Relaxed structures from a DFT study of these cases:
- an O vacancy with added S near the interface of amorphous HfO2 on amorphous InGaZnO4
- an O vacancy near the interface of amorphous HfO2 on amorphous InGaZnO4

They can include metastable forms and reference structures, such as a clean host or a free molecule. Learned potentials proposed many of the starting structures, and made any amorphous part.

A periodic cell (Ga20Hf40In20O159SZn20), relaxed in r2SCAN:
260
Lattice="11 0 0 0 11 0 0 0 26.3517" pbc="T T T"
O 7.87 1.036 0.015
O 6.074 8.403 0.074
In 1.734 9.339 0.227
O 5.187 0.084 0.442
O 4.38 5.728 0.452
Ga 0.874 4.379 0.731
O 3.443 8.283 0.684
In 9.469 2.224 0.886
O 10.379 5.631 0.905
Zn 5.255 2.029 0.995
O 0.232 8.002 1.111
O 7.619 9.796 1.522
Zn 7.013 7.551 1.595
O 7.193 5.466 1.726
In 4.842 9.591 1.823
O 0.756 10.329 1.829
In 1.882 1.072 1.931
In 9.704 9.64 1.852
O 0.821 2.905 2.012
O 1.857 5.424 1.968
Zn 7.282 0.612 2.065
O 3.686 2.154 2.176
O 6.701 2.453 2.272
Ga 9.003 5.55 2.27
In 3.653 6.618 2.255
O 8.83 7.51 2.273
Ga 0.66 6.807 2.465
O 9.29 0.861 2.599
O 9.254 3.691 2.655
Zn 2.942 3.779 2.849
O 5.387 7.781 2.764
O 3.204 10.459 2.825
Zn 6.223 4.205 2.925
O 1.98 7.863 3.146
O 4.513 4.867 3.414
O 5.849 10.898 3.369
O 10.475 5.97 3.643
Ga 1.604 9.649 3.578
Zn 4.22 0.944 3.711
Zn 8.187 2.469 3.846
In 0.126 3.891 3.815
O 10.374 9.345 3.912
O 1.25 0.644 4.088
O 7.717 6.042 4.495
In 9.167 7.66 4.508
In 10.219 0.419 4.605
O 2.027 4.026 4.553
In 5.84 7.235 4.729
Ga 6.865 10.429 4.805
O 6.766 3.346 4.929
O 3.71 6.829 4.872
O 7.337 8.709 4.932
O 8.18 0.749 5.162
O 10.234 2.627 5.172
O 3.745 1.767 5.368
O 2.096 9.473 5.434
In 3.698 4.808 5.496
Ga 7.31 4.848 5.848
Zn 5.45 2.199 5.998
In 2.044 0.659 6.103
Ga 3.019 8.012 6.053
O 5.671 5.633 6.247
O 5.991 0.136 6.269
O 9.982 7.559 6.44
O 0.006 10.787 6.497
O 4.779 8.512 6.602
Zn 0.447 8.846 6.74
Ga 10.67 3.044 6.932
Ga 7.783 1.016 7.057
O 0.179 4.774 7.205
O 8.426 4.877 7.297
O 1.872 7.428 7.345
Ga 4.931 10.159 7.41
O 3.333 4.437 7.508
Ga 9.856 6.069 7.468
O 1.05 1.938 7.63
O 6.498 2.303 7.596
Zn 5.569 7.01 7.632
O 9.235 2.151 7.715
O 3.224 10.804 7.72
O 8.529 10.545 7.874
Zn 1.792 5.591 8.015
In 10.383 0.402 8.469
O 7.233 7.315 8.521
O 0.745 9.595 8.809
In 7.786 3.486 8.913
O 5.813 10.386 8.975
Ga 4.27 4.517 9.146
O 4.494 6.512 9.137
In 7.66 9.211 9.146
Zn 2.105 2.238 9.176
O 10.515 6.584 9.175
Zn 5.594 1.407 9.329
Ga 2.499 10.065 9.263
O 3.996 2.618 9.584
O 6.109 4.546 9.661
Ga 0.073 8.245 9.893
O 7.416 1.723 9.978
O 2.502 5.341 10.001
O 3.692 8.911 10.037
O 9.449 3.949 10.071
In 6.349 6.56 10.34
O 9.42 8.865 10.343
O 2.282 0.461 10.425
O 10.187 0.844 10.467
Ga 3.216 7.096 10.481
Ga 9.871 5.612 10.639
O 1.266 2.832 10.847
O 1.481 7.866 11.042
O 6.599 8.678 10.993
Ga 5.013 9.687 11.111
O 5.238 0.535 11.279
O 8.285 6.32 11.299
Zn 0.702 0.189 11.549
In 10.238 2.674 11.531
Ga 1.817 4.425 11.547
In 7.433 0.66 11.645
In 3.585 1.798 11.634
O 0.232 5.344 11.828
O 4.603 6.651 11.801
O 3.527 3.873 12.094
In 8.741 8.305 12.258
O 0.169 9.736 12.626
O 8.215 10.215 12.839
Ga 4.441 5.195 12.909
Ga 1.046 8.172 12.95
O 4.498 9.368 12.876
Zn 7.687 5.427 12.979
O 10.846 1.38 13.106
O 7.148 1.79 13.268
O 2.742 1.004 13.368
O 6.077 4.551 13.401
O 2.078 6.597 13.422
O 10.369 7.321 13.387
O 1.304 3.805 13.608
S 9.269 4.009 13.602
O 7.426 7.355 13.67
Zn 5.721 8.187 13.675
Zn 9.913 10.74 13.751
Hf 0.311 5.554 14.037
Zn 3.375 10.267 14.117
Hf 1.312 2.001 14.425
O 1.91 8.773 14.672
O 4.112 5.409 14.787
Hf 7.087 1.074 15.006
Zn 8.412 6.982 15.285
Hf 3.026 7.101 15.28
O 5.383 2.31 15.41
Hf 5.656 4.288 15.44
O 4.834 8.075 15.428
O 8.757 10.931 15.376
O 0.476 0.218 15.591
O 1.534 5.702 15.814
O 10.032 5.965 15.787
O 5.755 10.755 15.808
O 7.332 5.287 15.902
O 2.656 2.424 15.975
O 8.209 2.382 16.026
O 10.959 2.719 15.957
O 3.137 10.637 16.019
Hf 9.14 4.16 16.347
Hf 9.848 1.086 16.585
Hf 1.355 9.694 16.601
Hf 4.274 1.161 16.692
O 7.649 7.981 16.737
Hf 5.92 9.086 16.994
O 10.737 8.242 17.122
O 2.414 7.806 17.155
O 5.338 4.384 17.448
Hf 1.637 3.267 17.532
Hf 0.59 6.425 17.467
O 10.839 4.373 17.631
O 10.058 10.595 17.959
O 5.783 1.496 18.064
O 8.305 4.586 18.105
O 5.187 7.488 18.075
Hf 6.688 5.996 18.214
Hf 8.977 8.743 18.212
O 7.335 9.987 18.338
O 9.33 2.071 18.358
O 3.36 2.255 18.36
O 2.01 10.289 18.359
O 2.065 5.117 18.545
O 4.742 10.084 18.456
O 0.884 1.948 18.788
Hf 3.476 8.5 19.043
Hf 5.154 3.213 19.191
O 8.085 7.144 19.18
Hf 9.842 3.862 19.393
O 10.577 6.066 19.354
Hf 6.225 0.254 19.707
Hf 9.812 0.611 19.714
O 1.613 7.746 19.667
Hf 2.5 0.79 19.76
O 5.855 5.233 19.815
O 9.96 8.765 20.016
O 6.787 2.47 20.192
O 4.501 1.258 20.41
Hf 1.411 5.768 20.396
O 8.146 0.04 20.646
O 8.639 4.815 20.64
O 2.942 9.891 20.616
O 0.524 0.151 20.697
O 4.219 7.588 20.682
O 4.096 3.839 20.82
O 0.46 4.056 20.779
O 9.655 2.294 20.891
Hf 9.256 6.751 20.94
Hf 0.755 9.082 21.078
O 2.24 1.995 21.425
O 5.963 9.969 21.439
Hf 7.482 3.55 21.741
Hf 4.663 5.717 21.651
O 0.179 7.018 21.776
O 7.838 7.854 21.828
Hf 0.385 2.323 21.97
O 2.545 5.936 22.026
Hf 4.098 2.332 22.343
O 6.514 5.214 22.347
Hf 4.159 9.214 22.283
Hf 7.884 9.8 22.338
O 10.067 9.559 22.544
O 2.074 8.682 22.618
O 3.988 0.208 22.844
O 6.129 2.409 22.871
O 8.986 5.777 22.926
O 5.082 7.408 23.111
O 4.152 4.295 23.239
O 8.642 3.01 23.311
O 0.593 0.857 23.481
Hf 1.515 6.964 23.494
O 0.393 3.464 23.582
Hf 7.25 6.76 23.585
O 8.509 0.175 23.913
O 7.292 8.806 24.08
O 3.241 2.12 24.299
Hf 9.655 4.482 24.415
Hf 10.359 10.454 24.368
O 6.103 0.317 24.543
O 3.936 9.267 24.526
Hf 7.26 2.032 24.603
O 0.087 6.05 24.66
O 2.946 6.334 24.719
Hf 4.106 0.248 24.873
O 5.891 5.853 24.901
O 0.592 8.656 24.881
Hf 1.189 2.069 25.059
Hf 4.003 4.362 25.208
O 8.465 6.343 25.322
Hf 4.567 7.419 25.354
O 5.566 3.053 25.706
O 8.238 3.605 25.705
Hf 7.241 10.042 25.776
O 10.756 0.824 25.923
Hf 10.135 7.318 25.903
O 9.28 9.293 25.889
O 10.738 3.367 25.958
O 2.261 3.7 26.026
O 2.365 0.414 26.114
Zn 6.878 4.899 26.275

A periodic cell (Ga20Hf40In20O159SZn20, charge +5, net moment 1 μB), relaxed in r2SCAN:
260
Lattice="11 0 0 0 11 0 0 0 26.3517" pbc="T T T"
O 7.879 0.953 0.073
O 6.112 8.354 0.101
In 1.752 9.27 0.23
O 5.219 0.072 0.438
O 4.48 5.652 0.453
Ga 0.905 4.345 0.703
O 3.474 8.227 0.671
O 10.361 5.556 0.849
In 9.513 2.179 0.885
Zn 5.247 2.024 0.987
O 0.236 7.93 1.162
Zn 6.992 7.481 1.616
O 7.612 9.788 1.565
O 7.199 5.421 1.767
In 4.842 9.58 1.789
In 1.917 1.054 1.892
In 9.754 9.59 1.855
O 0.831 10.266 1.857
Zn 7.282 0.619 2.015
O 0.832 2.878 1.995
O 1.856 5.41 1.955
O 3.698 2.181 2.165
Ga 9.043 5.508 2.197
In 3.7 6.56 2.183
O 6.723 2.437 2.279
O 8.78 7.477 2.31
O 9.281 0.789 2.585
O 9.261 3.66 2.633
Ga 0.726 6.808 2.553
O 5.365 7.798 2.767
O 3.28 10.502 2.825
Zn 2.925 3.779 2.861
Zn 6.207 4.184 2.981
O 2.095 7.804 3.236
O 5.92 10.983 3.351
O 4.494 4.867 3.466
O 10.439 5.963 3.627
Ga 1.711 9.637 3.552
Zn 4.273 1.025 3.698
In 0.124 3.872 3.771
Zn 8.258 2.534 3.94
O 10.4 9.303 3.912
O 1.273 0.705 4.043
In 9.143 7.647 4.525
In 10.265 0.393 4.56
O 1.991 4.054 4.563
O 7.467 6.172 4.753
In 5.832 7.479 4.752
Ga 6.925 10.55 4.807
O 7.396 8.838 4.906
O 6.771 3.384 4.951
O 8.261 0.806 5.222
O 10.167 2.697 5.162
O 3.914 6.78 5.165
O 3.821 1.914 5.365
O 2.288 9.588 5.353
In 3.677 4.717 5.535
In 2.109 0.702 6.012
Ga 7.167 4.861 5.99
Zn 5.546 2.201 6.055
Ga 3.097 8.127 6.074
O 6.07 0.186 6.322
O 0.066 10.784 6.445
O 9.931 7.612 6.458
O 4.875 8.599 6.699
Zn 0.403 8.875 6.751
Ga 10.661 3.186 6.881
O 5.549 5.149 6.905
Ga 7.888 1.031 7.106
O 0.142 4.904 7.308
O 8.452 4.918 7.282
O 1.865 7.633 7.296
O 1.064 2.022 7.469
Ga 4.986 10.268 7.499
O 3.119 4.486 7.576
Ga 9.797 6.185 7.564
O 6.601 2.292 7.697
Zn 5.606 7.075 7.668
O 3.266 10.896 7.675
O 9.335 2.206 7.798
Zn 1.739 5.849 7.977
O 8.621 10.674 8.102
In 10.582 0.499 8.403
Zn 2.385 2.866 8.535
O 7.258 7.344 8.6
Ga 4.703 4.61 8.727
O 0.699 9.688 8.827
In 7.871 3.572 8.855
O 5.884 10.543 9.073
O 4.571 6.482 9.216
In 7.662 9.241 9.208
Ga 2.475 10.205 9.206
O 10.341 6.923 9.273
O 4.158 2.868 9.395
Zn 5.691 1.528 9.462
O 9.512 4.25 9.881
O 6.28 4.552 9.856
O 2.116 6.078 9.902
O 3.759 9.102 9.948
Ga 10.984 8.518 10.079
O 2.147 0.631 10.257
O 1.448 3.267 10.286
O 7.452 2.054 10.354
In 6.388 6.609 10.476
Ga 3.274 7.387 10.465
O 10.297 0.92 10.551
O 9.331 9.218 10.626
Ga 9.744 5.861 10.676
In 10.557 2.921 10.995
O 6.544 8.827 11.053
Ga 5.035 10.039 11.083
Ga 1.746 4.876 11.163
O 1.454 8.298 11.191
O 5.024 0.914 11.279
In 3.283 2.111 11.327
In 8.421 0.56 11.46
O 8.24 6.441 11.454
Zn 0.974 0.249 11.702
Zn 6.627 3.052 11.869
O 0.067 5.295 11.896
O 4.581 6.818 11.856
O 3.126 4.148 12.116
In 8.466 8.322 12.408
Ga 4.351 5.265 12.82
O 4.359 9.57 12.764
O 2.049 1.466 12.908
O 0.205 10.034 12.852
O 7.681 1.873 13.005
O 5.857 4.249 13.11
Ga 1.068 8.425 13.051
O 8.102 10.338 13.073
O 2.027 6.718 13.423
O 10.356 7.557 13.419
Zn 5.425 8.122 13.372
S 10.042 2.957 13.473
O 7.138 7.6 13.794
O 10.361 1.479 13.86
O 0.4 3.675 13.943
Hf 0.234 5.807 14.009
Zn 9.87 10.317 14.127
Zn 3.932 10.098 14.513
Hf 7.197 0.844 14.653
O 4.178 5.54 14.688
Hf 1.51 1.508 14.808
O 1.831 8.786 14.861
O 5.552 2.162 14.957
O 9.563 5.545 15.148
Zn 8.015 6.74 15.161
Hf 5.542 4.154 15.268
Hf 2.96 7.11 15.292
O 4.626 8.317 15.341
O 2.953 0.26 15.637
O 8.576 10.641 15.578
O 0.303 10.902 15.596
O 5.687 10.75 15.7
O 8.276 2.23 15.774
O 2.707 2.772 15.846
O 1.303 5.879 15.788
O 7.108 5.099 16.001
O 0.157 2.348 16.249
Hf 9.068 4.026 16.354
Hf 4.44 1.465 16.546
Hf 9.745 0.932 16.616
O 7.632 7.76 16.808
Hf 1.112 9.474 16.751
Hf 5.966 9.05 16.961
O 4.983 3.638 17.112
O 2.427 7.733 17.213
O 10.675 8.015 17.162
O 10.823 4.408 17.48
Hf 1.62 3.179 17.575
Hf 0.776 6.368 17.734
O 5.19 7.361 17.889
O 5.779 1.318 18.035
O 10.163 10.443 17.983
O 8.332 4.524 18.079
Hf 6.787 5.993 18.149
O 2.079 10.241 18.245
O 3.26 2.045 18.294
O 9.275 1.981 18.308
Hf 8.956 8.611 18.261
O 7.388 9.912 18.287
O 4.844 9.863 18.494
O 2.087 4.969 18.616
O 0.796 2.006 18.989
Hf 3.534 8.36 19.025
Hf 5.112 3.04 19.168
O 8.052 7.041 19.25
Hf 9.919 3.78 19.38
O 10.599 5.901 19.416
O 5.773 5.019 19.51
O 1.596 7.559 19.601
Hf 6.237 0.12 19.71
Hf 9.829 0.555 19.714
Hf 2.49 0.684 19.749
O 9.986 8.573 20.024
O 6.769 2.314 20.174
O 4.486 1.157 20.364
Hf 1.455 5.636 20.545
O 8.651 4.678 20.593
O 4.247 7.414 20.622
O 2.942 9.751 20.564
O 8.186 10.902 20.624
O 0.522 0.013 20.672
O 4.076 3.742 20.802
O 9.63 2.214 20.892
O 0.442 3.984 20.87
Hf 9.285 6.603 20.99
Hf 0.746 8.966 21.099
O 2.25 1.873 21.445
O 5.984 9.863 21.43
Hf 4.682 5.587 21.633
Hf 7.534 3.387 21.702
O 0.228 6.897 21.812
O 7.884 7.763 21.836
Hf 0.395 2.21 21.975
O 2.597 5.859 22.12
O 6.556 5.119 22.211
Hf 4.106 2.238 22.337
Hf 4.171 9.127 22.273
Hf 7.913 9.698 22.348
O 2.092 8.602 22.614
O 10.101 9.464 22.552
O 4.014 0.114 22.825
O 6.15 2.322 22.867
O 9.008 5.66 22.907
O 5.098 7.312 23.084
O 4.198 4.203 23.227
O 8.649 2.912 23.334
O 0.608 0.76 23.49
O 0.413 3.358 23.58
Hf 7.266 6.654 23.55
Hf 1.549 6.91 23.562
O 8.525 0.052 23.963
O 7.295 8.698 24.084
O 3.268 2.037 24.289
Hf 9.679 4.388 24.424
Hf 10.39 10.375 24.388
O 6.129 0.241 24.536
O 3.977 9.184 24.507
Hf 7.243 1.983 24.611
O 0.108 5.968 24.664
O 2.988 6.268 24.773
Hf 4.126 0.172 24.859
O 5.92 5.758 24.864
O 0.615 8.57 24.903
Hf 1.215 2 25.052
Hf 4.031 4.298 25.192
O 8.482 6.273 25.298
Hf 4.624 7.356 25.323
O 5.599 2.99 25.688
O 8.259 3.527 25.735
Hf 7.273 9.97 25.743
O 10.783 0.751 25.943
O 10.775 3.301 25.949
Hf 10.15 7.233 25.911
O 9.3 9.222 25.947
O 2.294 3.639 26.018
O 2.396 0.335 26.109
Zn 6.894 4.841 26.288

A periodic cell (Ga20Hf40In20O159SZn20, charge +6), relaxed in r2SCAN:
260
Lattice="11 0 0 0 11 0 0 0 26.3517" pbc="T T T"
O 7.887 0.982 0.031
O 6.074 8.361 0.088
In 1.726 9.277 0.236
O 4.459 5.64 0.446
O 5.201 0.066 0.456
Ga 0.881 4.33 0.692
O 3.449 8.23 0.673
O 10.353 5.553 0.847
In 9.501 2.151 0.876
Zn 5.246 2.004 0.989
O 0.226 7.919 1.176
O 7.65 9.749 1.536
Zn 7.009 7.541 1.609
O 7.192 5.458 1.736
In 4.831 9.582 1.812
In 1.917 1.038 1.895
In 9.723 9.537 1.889
O 0.79 10.264 1.876
O 0.817 2.859 1.984
O 1.844 5.393 1.95
Zn 7.272 0.576 2.056
In 3.676 6.564 2.15
O 3.684 2.179 2.179
Ga 9.027 5.52 2.203
O 6.635 2.421 2.352
O 8.783 7.455 2.393
O 9.242 3.676 2.615
Ga 0.718 6.789 2.565
O 9.245 0.874 2.669
Zn 2.893 3.783 2.842
Zn 6.146 4.211 2.844
O 5.342 7.782 2.767
O 3.252 10.494 2.841
O 2.094 7.775 3.273
O 4.476 4.877 3.472
O 5.886 10.899 3.452
Ga 1.689 9.617 3.558
Zn 4.308 1.039 3.689
O 10.461 5.941 3.663
Zn 8.17 2.504 3.815
In 0.094 3.845 3.751
O 10.417 9.295 3.958
O 1.274 0.696 4.064
In 10.258 0.415 4.554
O 1.964 4.021 4.57
In 9.161 7.616 4.558
In 5.858 7.419 4.709
O 7.486 6.119 4.756
Ga 6.927 10.497 4.874
O 6.833 3.292 5.041
O 7.396 8.778 5.033
O 10.183 2.691 5.19
O 8.296 0.704 5.343
O 3.994 6.713 5.314
O 3.849 1.937 5.394
O 2.259 9.551 5.386
In 3.681 4.624 5.512
In 2.135 0.701 5.986
Ga 7.208 4.811 5.984
Zn 5.594 2.156 6.069
Ga 3.119 8.104 6.093
O 6.11 0.163 6.419
O 9.933 7.614 6.525
O 0.049 10.764 6.454
Zn 0.447 8.86 6.68
O 4.856 8.604 6.78
Ga 10.696 3.204 6.868
O 5.621 5.063 6.993
Ga 7.916 1.029 7.162
O 8.5 4.919 7.281
O 1.879 7.628 7.327
O 1.101 2.021 7.466
O 0.163 4.886 7.451
Ga 4.961 10.273 7.54
O 3.149 4.472 7.579
Ga 9.83 6.185 7.627
Zn 5.556 7.01 7.624
O 3.257 10.935 7.704
O 6.614 2.26 7.784
O 9.385 2.231 7.851
Zn 1.796 5.842 7.98
In 10.676 0.516 8.355
Zn 2.447 2.848 8.51
O 8.581 10.841 8.464
O 7.239 7.251 8.59
Ga 4.734 4.58 8.722
In 7.882 3.595 8.808
O 0.719 9.699 8.864
In 7.612 9.144 9.096
O 5.873 10.521 9.131
Ga 2.492 10.199 9.227
O 4.594 6.437 9.254
O 4.2 2.869 9.426
O 10.289 6.947 9.386
Zn 5.726 1.519 9.496
O 2.101 6.111 9.933
O 3.784 9.088 9.948
O 9.387 4.327 9.982
O 6.319 4.52 9.952
Ga -0.001 8.538 10.101
O 2.238 0.61 10.323
O 1.516 3.307 10.254
O 7.526 2.081 10.442
O 10.441 0.949 10.502
In 6.39 6.606 10.497
Ga 3.29 7.392 10.47
O 9.295 9.265 10.623
In 10.602 2.958 10.776
Ga 9.714 5.901 10.811
In 8.506 0.343 10.985
O 6.586 8.827 11.041
Ga 5.062 10.055 11.075
Ga 1.762 4.904 11.194
O 1.467 8.324 11.211
O 5.075 0.935 11.32
In 3.326 2.122 11.35
Zn 6.637 3.306 11.64
O 8.201 6.496 11.581
Zn 1.016 0.261 11.729
O 4.596 6.827 11.888
O 0.059 5.15 11.958
O 3.107 4.138 12.158
In 8.389 8.461 12.405
O 4.377 9.56 12.736
Ga 4.34 5.259 12.822
O 0.129 10.008 12.769
O 1.983 1.573 12.91
O 8.018 10.729 12.92
Ga 1.048 8.412 13.049
O 8.147 2.472 13.15
O 5.853 4.235 13.056
S 9.631 2.724 13.157
O 10.302 7.547 13.346
O 1.916 6.655 13.409
Zn 5.391 8.071 13.405
O 10.307 1.541 13.765
O 7.178 7.944 13.939
Hf 0.065 5.839 14.036
O 9.901 3.912 14.07
Zn 9.91 10.4 14.087
Zn 4.048 10.09 14.493
Hf 7.255 0.807 14.645
O 4.201 5.565 14.668
O 1.762 8.751 14.831
Hf 1.667 1.417 14.852
O 5.656 2.156 14.9
Hf 5.555 4.151 15.234
Zn 8.032 6.875 15.182
Hf 2.892 7.08 15.27
O 4.576 8.312 15.324
O 9.666 5.91 15.522
O 8.666 10.666 15.519
O 3.101 0.231 15.633
O 0.365 10.899 15.552
O 1.295 5.748 15.722
O 5.828 10.744 15.659
O 8.342 2.221 15.767
O 2.829 2.766 15.8
O 7.163 5.107 15.8
O 0.3 2.347 16.11
Hf 9.019 4.124 16.298
Hf 9.838 0.989 16.607
Hf 4.544 1.488 16.554
Hf 1.05 9.431 16.778
O 7.572 7.737 16.866
Hf 5.939 9.026 16.985
O 5.096 3.649 17.095
O 2.339 7.682 17.164
O 10.626 8.005 17.173
Hf 1.671 3.175 17.542
O 10.778 4.313 17.458
Hf 0.666 6.295 17.651
O 5.135 7.34 17.87
O 10.185 10.433 17.924
O 5.836 1.307 18.028
O 8.243 4.505 18.028
Hf 6.752 5.996 18.185
O 2.091 10.204 18.206
O 9.302 1.948 18.295
O 3.326 2.056 18.252
Hf 8.932 8.598 18.282
O 7.38 9.909 18.273
O 2.048 4.982 18.549
O 4.828 9.853 18.481
O 0.862 1.936 18.863
Hf 3.484 8.341 19.02
Hf 5.145 3.033 19.193
O 8.008 7.035 19.279
Hf 9.883 3.75 19.361
O 10.546 5.886 19.361
O 5.741 5.033 19.537
O 1.558 7.565 19.581
Hf 6.24 0.099 19.73
Hf 9.822 0.503 19.706
Hf 2.506 0.669 19.716
O 9.957 8.596 20.013
O 6.786 2.315 20.179
O 4.499 1.146 20.34
Hf 1.424 5.649 20.502
O 2.937 9.748 20.544
O 8.62 4.652 20.561
O 4.208 7.395 20.599
O 8.176 10.885 20.621
O 0.53 10.996 20.631
O 4.082 3.716 20.797
O 0.443 3.954 20.779
O 9.666 2.173 20.853
Hf 9.258 6.57 20.996
Hf 0.723 8.959 21.106
O 2.248 1.855 21.398
O 5.978 9.845 21.42
Hf 4.652 5.58 21.64
Hf 7.508 3.396 21.737
O 0.2 6.869 21.779
O 7.89 7.749 21.844
Hf 0.403 2.199 21.964
O 2.559 5.824 22.086
O 6.529 5.118 22.214
Hf 4.097 2.225 22.342
Hf 4.153 9.124 22.273
Hf 7.903 9.688 22.366
O 10.114 9.443 22.533
O 2.083 8.573 22.588
O 4.014 0.107 22.818
O 6.129 2.313 22.856
O 8.977 5.615 22.882
O 5.074 7.307 23.063
O 4.173 4.194 23.223
O 8.648 2.881 23.325
O 0.606 0.752 23.469
O 0.412 3.357 23.556
Hf 7.249 6.656 23.552
Hf 1.542 6.882 23.552
O 8.53 0.019 23.937
O 7.266 8.691 24.08
O 3.251 2.016 24.28
Hf 9.669 4.37 24.413
Hf 10.387 10.358 24.381
O 6.126 0.231 24.549
O 3.953 9.18 24.492
Hf 7.232 1.98 24.635
O 0.095 5.949 24.641
O 2.977 6.259 24.758
Hf 4.128 0.161 24.865
O 5.898 5.764 24.855
O 0.628 8.545 24.895
Hf 1.21 1.984 25.043
Hf 4.023 4.29 25.195
O 8.483 6.286 25.273
Hf 4.61 7.366 25.321
O 5.575 2.972 25.682
O 8.239 3.556 25.71
Hf 7.288 9.967 25.771
O 10.79 0.724 25.929
O 10.756 3.277 25.935
Hf 10.16 7.225 25.897
O 9.309 9.192 25.905
O 2.277 3.631 26.009
O 2.392 0.329 26.119
Zn 6.919 4.893 26.263
